According to r2SCAN, Pr<sub>2</sub>TiO<sub>5</sub> [Pnma] has a compression modulus of 134 GPa.
At the HSE06 level, K<sub>2</sub>MnI<sub>2</sub>Br<sub>4</sub> [C2/m] shows a computed E<sub>g</sub> (one spin channel) of 3.56 eV.
At the r2SCAN level, ZrFe<sub>2</sub>SiP [I4mm] shows a magnetization M of 0.00 μB/atom.
At the r2SCAN level, TiPd2Au3 [P21/m] shows an electric field gradient (EFG) V<sub>zz</sub> at titanium nuclei of 1.64 ×10²¹ V/m², a Ti-site field-gradient asymmetry parameter of 0.89, a magnitude of the Ti quadrupole coupling constant of 9.78 MHz and a highest NQR transition frequency for Ti of 1.92 MHz.
At the r2SCAN level, CaAlTaO5 [P21/c] shows a m<sub>e</sub>* at 12° from [101] of 0.53 m₀, a m<sub>e</sub>* at 3° from [10−1] of 2.4 m₀ and an electron effective mass along b of 3.6 m₀.
According to r2SCAN, Y<sub>2</sub>ScPt<sub>2</sub>In<sub>3</sub> [Amm2] has a resistivity–mean free path product along the worst axis of 29.8 ×10⁻¹⁶ Ω m².
According to r2SCAN, LaScAg<sub>2</sub> [P4/mmm] has a stiffness coefficient c<sub>11</sub> of 83.6 GPa, a stiffness coefficient c<sub>12</sub> of 51.5 GPa, a stiffness coefficient c<sub>13</sub> of 59.9 GPa, a stiffness coefficient c<sub>33</sub> of 110 GPa, a stiffness coefficient c<sub>44</sub> of 27.4 GPa and a stiffness coefficient c<sub>66</sub> of 40.2 GPa.
At the r2SCAN level, YCuIn [P6<sub>3</sub>/mmc] shows an average Bader volume per Y atom of 16.6 Å^3, an average Bader volume per Cu atom of 20.8 Å^3 and an average Bader volume per In atom of 27.3 Å^3.